## the reaction Ru(C6H6)(chd)(g) + 12 HCOOH(g) → Ru(s) + 24 CO(g) + 19 H2(g), chd: 1,3-cyclohexadiene
CCSD(T) with measured sublimation enthalpies results
reaction enthalpy ΔH at T = 298 K: 16.37 eV

## reaction 4/3 AlH3(N(CH3)3)(g) + MoBr4(g) → Mo(s) + 4/3 AlBr3(g) + 4/3 N(CH3)3(g) + 2 H2(g)
ωB97M-V with measured sublimation enthalpies results
remark: this method missed its lab check
reaction enthalpy ΔH at T = 298 K: -4.26 eV